Q: What does HSE06 give for the Ag_Hf defect in HfZrO₄ (space group Pc) (polar orthorhombic phase, Hf and Zr in alternate (001) planes, charge -2, spin 1/2, about C1 symmetry, nucleus: O with 2 Zr at 2.12 to 2.19 Å, 1 Hf at 2.19 Å and 1 Ag at 2.21 Å, 2.21 Å from the atom with the most spin)?
A: The principal ¹⁷O hyperfine value (smallest in size) is -28.9 MHz, the principal ¹⁷O hyperfine value (middle in size) is -29.0 MHz, the principal ¹⁷O hyperfine value (largest in size) is -74.0 MHz and the core-polarization part of the isotropic ¹⁷O hyperfine coupling is 12.2 MHz.